Simulation summary

compound & case & method & carbon-13 contact hyperfine coupling [MHz] & b(¹³C) (where A∥ = a + 2b) [MHz] & Voronoi spin population of the atom [electrons] & s-orbital spin population in the atom's PAW sphere [electrons] & spin-up minus spin-down p occupation in the atom's PAW sphere [electrons] \\
\hline
3C-CSi & substitutional beryllium impurity at the silicon site, 3C polytype, charge 0, spin 1, about C2v symmetry, nucleus: C with 3 Si at 1.87 Å and 1 Be at 2.11 Å, with the most spin, mean of 2 alike & hybrid DFT (HSE06) & 29.4 & 22.0 & 0.484 & 0.017 & 0.260 \\